DFT results

[PBE] HfTiO4 (space group P21/c), (010) surface, 9.5 Å film: surface energy = 0.83 J/m²
[AM05] TaGeSi (space group I4mm): density of states within about 0.4 eV of the Fermi level = 0.266 states/eV per atom
[optB88-vdW] ordered Ta0.75Nb0.25S2 (space group Pmm2), neutral N interstitial, periodic cell with 24 atoms (remark: doubtful): density of states within about 0.4 eV of the Fermi level = 0.430 states/eV per atom
[PBEsol] Ge5Si7 (space group P3m1), neutral Ge-on-Si antisite (site 1 of 7), 36-atom simulation cell, Ge-rich chemical potentials: formation energy = 0.07 eV
[r²SCAN] LaIn3 (space group Pm-3m), neutral La-on-In antisite, 32-atom cell: mean outward shift of the defect site's first shell of neighbours = 0.062 Å, largest shift of a host atom = 0.109 Å
[PBE] corundum-type gallium sesquioxide, Zn replacing Ga, 1 of 16 replaced: lattice constant a = 5.070 Å, lattice constant c = 13.65 Å, mean distance from the doped site to its 6 nearest neighbours = 2.098 Å, change in volume per atom = 0.535 %
[PBE] InGaAlP3 (space group Imm2): lattice constant a = 3.988 Å, lattice constant b = 3.995 Å, lattice constant c = 17.01 Å
[r²SCAN] (0001) Pt3In2 surface (space group P63/mmc), 6.9 Å thick film (remark: doubtful): density of states within about 0.2 eV of the Fermi level = 0.374 states/eV per atom
[r²SCAN] Ga3AsSb2 (space group P3m1), Sn replacing Ga (next to 4 Sb), 1 of 12 replaced (remark: doubtful: it includes the strain energy of another functional's geometry): substitution energy = 1.16 eV
[PBE+D4] In2Al2Se3Te3 (space group Pm), isolated sheet, 1L (remark: doubtful): work function = 5.03 eV
[PBE] ordered Cd0.2Hg0.8S (space group I-4m2): lowest optical phonon at the zone centre (negative if imaginary) = 23.66 cm⁻¹
[HSE06] (110) rock-salt calcium monotelluride surface, 15.6 Å thick film: ionization potential = 4.72 eV